Calculated properties

crystal & method & remark & result \\
\hline
Al adatom on single-layer 1T-PtSe₂ & transition-state theory on PBEsol with r2SCAN+rVV10's prefactor & the same calculation in r2SCAN+rVV10 missed its lab check on barriers & surface-diffusion hop rate per path, lowest-barrier direction, 25 °C 4.4e+06 s⁻¹; surface-diffusion hop rate per path, lowest-barrier direction, 100 °C 7.4e+07 s⁻¹; surface-diffusion hop rate per path, lowest-barrier direction, 250 °C 1.9e+09 s⁻¹; surface-diffusion hop rate per path, lowest-barrier direction, 400 °C 1.1e+10 s⁻¹ \\
adsorbed W monomer on compressively strained Pt(111) (3%, biaxial) & transition-state theory on PBEsol & not checked against measurements; the prefactor is assumed, and may be tenfold off; only a scale, as the barrier is under 3 kT & surface-diffusion hop rate per path, lowest-barrier direction, 400 °C 1e+12 s⁻¹ \\
single P adatom on the Rh(110) surface & transition-state theory on r2SCAN+rVV10 with PBEsol's prefactor & this method missed its lab check on barriers; the slab's magnetism may be an artefact & surface-diffusion hop rate per path, lowest-barrier direction, 25 °C 6.5e+07 s⁻¹; surface-diffusion hop rate per path, lowest-barrier direction, 100 °C 5.5e+08 s⁻¹; surface-diffusion hop rate per path, lowest-barrier direction, 250 °C 6.2e+09 s⁻¹; surface-diffusion hop rate per path, lowest-barrier direction, 400 °C 2.4e+10 s⁻¹ \\
a single W adatom on Cu(111) with Pt in a quarter of its top layer & transition-state theory on r2SCAN+rVV10 & not checked against measurements; the adatom is metastable, as it's lower once it enters or rearranges the surface; the added element's arrangement is assumed & surface-diffusion hop rate per path, lowest-barrier direction, 25 °C 6.8e+08 s⁻¹; surface-diffusion hop rate per path, lowest-barrier direction, 100 °C 3.2e+09 s⁻¹; surface-diffusion hop rate per path, lowest-barrier direction, 250 °C 1.8e+10 s⁻¹; surface-diffusion hop rate per path, lowest-barrier direction, 400 °C 4.9e+10 s⁻¹ \\
single B adatom on the Zn(0001) surface & transition-state theory on r2SCAN+rVV10 & this method missed its lab check on barriers; the adatom is metastable, as it's lower once it enters or rearranges the surface; the adatom is partly embedded, or the surface buckles under it; the prefactor is assumed, and may be tenfold off & surface-diffusion hop rate per path, lowest-barrier direction, 25 °C 8.4e+07 s⁻¹; surface-diffusion hop rate per path, lowest-barrier direction, 100 °C 1e+09 s⁻¹; surface-diffusion hop rate per path, lowest-barrier direction, 250 °C 1.8e+10 s⁻¹; surface-diffusion hop rate per path, lowest-barrier direction, 400 °C 9.8e+10 s⁻¹ \\
single Ge adatom on the Ir(100) surface & transition-state theory on PBEsol with r2SCAN+rVV10's prefactor & the same calculation in r2SCAN+rVV10 missed its lab check on barriers & surface-diffusion hop rate per path, lowest-barrier direction, 25 °C 0.00052 s⁻¹; surface-diffusion hop rate per path, lowest-barrier direction, 100 °C 0.82 s⁻¹; surface-diffusion hop rate per path, lowest-barrier direction, 250 °C 3600 s⁻¹; surface-diffusion hop rate per path, lowest-barrier direction, 400 °C 380000 s⁻¹ \\
single Ga adatom on the Au(111) surface & transition-state theory on r2SCAN+rVV10 & this method missed its lab check on barriers; only a scale, as the barrier is under 3 kT & surface-diffusion hop rate per path, lowest-barrier direction, 100 °C 1.1e+11 s⁻¹; surface-diffusion hop rate per path, lowest-barrier direction, 250 °C 2.4e+11 s⁻¹; surface-diffusion hop rate per path, lowest-barrier direction, 400 °C 3.7e+11 s⁻¹ \\
a single Co adatom on two layers of pseudomorphic W on Ta(110) & transition-state theory on r2SCAN+rVV10 & not checked against measurements; the added element's arrangement is assumed & surface-diffusion hop rate per path, lowest-barrier direction, 25 °C 190 s⁻¹; surface-diffusion hop rate per path, lowest-barrier direction, 100 °C 20000 s⁻¹; surface-diffusion hop rate per path, lowest-barrier direction, 250 °C 3.9e+06 s⁻¹; surface-diffusion hop rate per path, lowest-barrier direction, 400 °C 7.3e+07 s⁻¹ \\